Calculated properties

Q: What does DD-PBE0 on HSE06 geometries give for N on O's site next to a vacancy of O in theta-Al2O3 (C2/m) (charge 0, spin 1/2, on the O site with 3 Al at a mean 1.83 Å and the O site with 4 Al at a mean 1.93 Å, about Cs symmetry, nucleus: O with 3 Al at 1.76 to 1.89 Å, 3.43 Å from the atom with the most spin, mean of 2 alike) (remark: this charge is never the stable one)?
A: The ¹⁷O hyperfine coupling (Axx + Ayy + Azz)/3 is -11.0 MHz, the axial component of the ¹⁷O hyperfine tensor, (A∥ − A_iso)/2 is -2.06 MHz, the ¹⁷O quadrupole coupling constant is 3.57 MHz and the ∫(ρ↑ − ρ↓) dV over the atom's Voronoi cell is 0.018 electrons.

Task: estimate the PBEsol ΔSCF on r2SCAN geometries result for an O atom (bonded to 3 Hf at 1.98 to 2.17 Å; 3.7 Å from the defect's centre; 4.4 Å into the monoclinic HfO2(010) from the electrode's outer plane) at C on O's site (1.3 Å outside the electrode's outer plane) in a stack of monoclinic HfO2(010) with platinum(111) top and bottom electrodes (remark: atoms' shifts narrowly missed their lab check; one small model of the interface; atoms move off their sites).
Answer: EB(O 1s, with defect) − EB(O 1s, same atom without defect) 0.26 eV, initial-state part of the defect-induced O 1s BE shift (same atom, with vs. without the defect) 0.30 eV and final-state relaxation contribution to the O 1s BE shift vs. the same atom with no defect -0.04 eV

Task: estimate the DD-PBE0 on HSE06 geometries result for Ag on Ge's site in diamond-cubic Ge (Fd-3m) (at the measured lattice, charge -2, spin 1/2, about Cs symmetry, nucleus: Ge with 4 Ge at 2.45 to 2.46 Å, 6.09 Å from the atom with the most spin, mean of 2 alike) (remark: probably depends on the cell's size; sensitive to the k-mesh; the isotropic part lacks core polarization).
Answer: isotropic ⁷³Ge hyperfine constant -11.3 MHz and b(⁷³Ge) (hyperfine tensor with A∥ = a + 2b) -1.79 MHz

Task: estimate the r2SCAN+rVV10 on rev-vdW-DF2 geometries result for an ordered monolayer of the alcohol C10H5F17O (R-OH → RO* + ½ H2, R = 1H,1H,2H,2H-perfluorodecyl) on bare (111)-oriented silver surface (remark: not checked against measurements; a small difference, which magnifies errors).
Answer: reaction energy ΔEr per molecule inserted into the monolayer (from 2.32 to 2.78 molecules/nm², negative if downhill) -0.9 eV and reaction energy ΔEr per molecule inserted into the monolayer (from 2.78 to 3.47 molecules/nm², negative if downhill) -0.6 eV

Q: What does r2SCAN meta-GGA give for diffusion of the pair of substitutional In and a vacancy on Al sites along the Σ5 (210)[001] symmetric tilt grain boundary in L12 Al3Sc (remark: not checked against measurements)?
A: The migration barrier Em, [001] direction is 1.16 eV, the migration barrier Em, [1-20] direction is 1.16 eV, the lowest-direction migration energy relative to bulk is 0.01 eV and the migration barrier in the easiest direction minus the bulk's, plus the segregation energy is -1.26 eV.

Q: What does LC-ωPBE-D3(BJ)/SMD//B3LYP-D4 give for the aqueous WO2(OH)-OWO2OH + H2PO4⁻ reaction (W–O cleavage, WO3 cluster model) (3 additional explicit waters, etchant concentration 1 mol L⁻¹, via initial coordination of the entering ligand to the metal, not the lowest route located) (remark: this method missed its lab check; the metal has fewer neighbors than in many solids, so may react far more easily than its film; the metal may hold too few waters; ωB97M-V's barriers on metals are below measured ones; forms with a further bridge, which can be much lower, were left out)?
A: The effective activation Gibbs energy at 25 °C (maximum rise above the lowest preceding minimum, reactants included) is 44.0 kJ mol⁻¹.

Task: estimate the r2SCAN+rVV10//rev-vdW-DF2 result for CH2CH at Al-terminated ZrAl3(110) (D0₂₃ phase) (remark: the same calculation in rev-vdW-DF2 missed its lab check).
Answer: ΔE_form (ref. CH4(g) and H2(g)) 2.07 eV

Q: What does r2SCAN+rVV10 give for the reaction Zr(OCH3)2* + F* + CH3OH(g) → Zr(OCH3)3* + HF(g) at the added Zr atom (originally bonded to 6 F) on (100) surface of β-ZrF4 with one ZrF4 unit added (in-plane supercell area: 1.54 nm2) (remark: not checked against measurements)?
A: The reaction energy of the ligand's uptake is 0.09 eV.

Task: estimate the HSE06 hybrid DFT result for the Mg-Cl pair (MgSi–ClC) in 4H-carborundum (4H polytype, charge 0, spin 1/2, on the hexagonal site of C and the quasi-cubic site of Si, about C1 symmetry, nucleus: C with 4 Si at 1.83 to 1.90 Å, 1.83 Å from the atom with the most spin, the lower in isotropic coupling's size of 2 such).
Answer: smallest-magnitude principal value of the ¹³C hyperfine tensor 22.3 MHz, intermediate-magnitude principal value of the ¹³C hyperfine tensor 22.6 MHz, principal ¹³C hyperfine coupling constant of largest magnitude 29.0 MHz and core-polarization contribution to the ¹³C isotropic hyperfine coupling constant -0.57 MHz

Q: What does r2SCAN on HSE06 geometries give for Al on La's site next to interstitial H in hexagonal La2O3 (P-3m1) (charge 0, spin 1/2, about C1 symmetry, nucleus: La with 7 O at 2.41 to 2.99 Å, 3.8 Å from the atom with the most spin) (remark: this charge is never the stable one; the cell is far too small for this state; the isotropic part lacks core polarization)?
A: The ¹³⁹La Fermi contact hyperfine coupling is 35.8 MHz and the lanthanum-139 axial hyperfine parameter b (with A∥ = a + 2b) is 9.57 MHz.

Task: estimate the DFT (PBEsol) result for one In adatom at the triangular-microfaceted B step of the Hf(0001) surface.
Answer: shortest distance to an Hf atom at the bottom of the step 3.03 Å and unsigned Hirshfeld atomic spin moment at the foot of the step 0.00 μB

Task: estimate the r2SCAN+rVV10//rev-vdW-DF2 result for CH3C(CH2)N(ads) → CH3C(CH)N(ads) + H(ads) on NiSi(010) (Ni/Si termination, b < a < c) (remark: not checked against measurements).
Answer: energy change of the surface reaction, each species adsorbed on its own 0.01 eV

Q: What does PBEsol on HSE06 geometries give for Ni on B's site in BN (F-43m) (charge +1, spin 1, about Cs symmetry, nucleus: B with 4 N at 1.53 to 1.57 Å, 2.61 Å from the atom with the most spin, mean of 2 alike)?
A: The a_iso(¹¹B) is -1.39 MHz, the axial part b of the boron-11 hyperfine tensor (where A∥ = a + 2b) is 1.28 MHz, the CQ(¹¹B) is -0.22 MHz and the ∫(ρ↑ − ρ↓) dV over the atom's Voronoi cell is 0.007 electrons.

Task: estimate the HSE06 on r2SCAN geometries result for a recoil event initiated on the silicon sublattice of silicon(IV) oxide (SiO2) (180-atom α-quartz-type supercell at 0 K, 35.7 eV transferred to a primary knock-on atom with 4 bonded O neighbors, impulse tilted approx. 3° from [10-10] and 50° from the direction toward one of them, O atom at forward distance 4.0 Å and perpendicular distance 1.0 Å, individual trajectory) (remark: not checked against measurements).
Answer: stored defect energy after relaxation 6.75 eV

Q: What does ωB97M-V/SMD//B3LYP-D4 give for the second transition state (TS2) of In–P bond oxidation by H2O2 in water, In(OH)2(H2O)–PH2 InP model cluster (no further explicit waters, etchant at 1 mol/L, multistep oxidation; at this point: In-O forms and H transfer)?
A: The Wiberg bond order (WBO) of the indium–phosphorus bond to the leaving group is 0.55, the central In atomic charge (IAO) is 1.50 e, the leaving P atom charge (IAO) is 0.23 e and the Wiberg bond index of the forming In–O bond is 0.22.

Q: What does LAK on r2SCAN geometries give for an O atom (bonded to 2 In and 1 Ga at 1.91 to 2.23 Å) in amorphous indium-gallium oxide (1:2 In:Ga) (no defects, quench #7) (remark: such values missed their lab check; a learned potential made the glass)?
A: The nuclear quadrupole coupling constant C_Q of ¹⁷O is -2.53 MHz.

Q: What does PW6B95-D3(BJ)//ωB97X-D3(BJ) give for an intermediate of the gas-phase ligand exchange Rh(C2H4)2(acac) + SiH3N(CH3)2 → Rh(N(CH3)2)(C2H4)2 + SiH3OC(CH3)(CHC(CH3)(O)) (singlet, with both the old and the new bonds; acac: acetylacetonate) (remark: not checked against measurements)?
A: The H − H(separated reactants) at 298 K is 24.6 kJ mol⁻¹.

Task: estimate the DFT (PBEsol) result for a 5-atom Nb cluster on a free monolayer of MoS2, with one top S in 16 missing (lowest form found, unreacted with the surface) (remark: the same calculation in r2SCAN+rVV10 missed its lab check; each separated part has a vacancy of its own; rests on an intact structure that is metastable against reacting with the surface).
Answer: cluster binding energy per atom vs. separated adatoms on the surface (positive = bound) -0.37 eV, single-atom removal energy, referenced to an isolated adatom on the surface -0.61 eV and fragmentation energy into adsorbed clusters of 3 and 2 atoms 0.05 eV

Task: estimate the harmonic transition-state theory on optB88-vdW//rev-vdW-DF2 result for breakdown of Hf(NH)I already adsorbed on Hf/N-terminated HfN(100) into HfI* and NH* (remark: the same calculation in rev-vdW-DF2 missed its lab check on barriers; the saddle is mainly another motion than the bond's breaking).
Answer: log10 k_fwd (s⁻¹) at 200 °C -17.6, log10 k_fwd (s⁻¹) at 300 °C -12.4, log10 k_fwd (s⁻¹) at 400 °C -8.8 and base-10 logarithm of the per-site reverse rate constant in s⁻¹ at 300 °C and unit coverages 7.2

Task: estimate the optB86b-vdW on r2SCAN geometries result for Ni on Ru's site in RuSi (Pm-3m) (rich limits set by the pure elements or spontaneous vacancies, ignoring other compounds) (remark: not checked against measurements).
Answer: Ni impurity formation energy in the Ru-rich limit, referenced to bulk Ni 0.78 eV and Ni impurity formation energy in the Si-rich limit, referenced to bulk Ni 0.18 eV

Q: What does LC-ωPBE-D3(BJ)/SMD//B3LYP-D4 give for the aqueous cleavage of the Ta-O bond of TaO(OH)2-OTaO(OH)2 (a cluster model of Ta2O5) by H3PO4 (4 further explicit waters, etchant at 1 mol/L, a path on which the metal first binds the new group) (remark: this method missed its lab check; the metal has fewer neighbors than in many solids, so may react far more easily than its film; the metal may hold too few waters; ωB97M-V's barriers on metals are below measured ones; forms with a further bridge, which can be much lower, were left out)?
A: The effective activation Gibbs energy at 25 °C (maximum rise above the lowest preceding minimum, reactants included) is 63.2 kJ mol⁻¹ and the log10 of the Eyring rate constant per bond (s⁻¹) at 25 °C and 1 M etchant is 1.7.

Task: estimate the ωB97M-V/SMD//B3LYP-D4 result for the aqueous cleavage of the Si-O bond of Si(OH)3-OZr(OH)3 (a cluster model of a silicate of Zr) by H3PO4 (3 further explicit waters, etchant at 1 mol/L, associative path) (remark: this method missed its lab check; includes the metal's uptake of water; the metal may hold too few waters; forms with a further bridge, which can be much lower, were left out).
Answer: ΔG of the product complex vs. separated reactants (25 °C) -33.6 kJ mol⁻¹

Q: What does r2SCAN meta-GGA give for interstitial Cu at the Σ3 (111)[1-10] symmetric tilt grain boundary in rock-salt TiN (preferred interstitial site, areal solute density 1/0.70 nm⁻²) (remark: not checked against measurements)?
A: The ΔE for moving the solute from an interstitial site in bulk TiN to the segregation site (negative = downhill) is -0.16 eV.

Q: What does r2SCAN meta-GGA give for the C54 TiSi2(001)/bcc Ta(110) coincidence interface with B at a substitutional Si site (1 solute atom per 1.18 nm², 6:15 surface cell match, 10.7° rotation, Ta strained by 1.6% and 0.2%, a < b < c setting) (remark: this method missed its lab check; an idealized interface, with no sites tried inside the Ta; may depend strongly on the coverage; the conductor would break within itself first)?
A: The Rice-Wang change in work of separation per solute atom, solute on the Ta fracture surface (negative if embrittling) is 0.17 eV and the W_sep(segregated) − W_sep(clean), solute on the Ta free surface is 0.02 J m⁻².